We ran RPBE-D3//r2SCAN+rVV10 on BCl3 adsorbed on α-cristobalite SiO2(101) with 4.9 × 10¹⁴ single silanols per cm² (molecular adsorption, coverage 0.61 nm⁻²) (remark: the same calculation in r2SCAN+rVV10 missed its lab check) and found that its ΔE_ads (negative means binding) is -0.40 eV.